When monoclinic Cs2CePmS4 (P2/m, No. 10) is calculated with r²SCAN+rVV10 shifted to the HSE06 gap, the long-wavelength refractive index is 2.02, the high-frequency dielectric constant is 4.07, the refractive index at a wavelength of 589 nm is 2.07, the Δn(λ → ∞) is 0.065, the Δn at 589 nm is 0.076 and the direct absorption onset at α = 1 μm⁻¹ is 3.05 eV. When TaMn5Al4 (P4/mmm) is calculated with r²SCAN with spin–orbit coupling, the magnetocrystalline anisotropy constant is 2.91 MJ/m³ and the magnetocrystalline anisotropy energy is 0.53 meV per magnetic atom.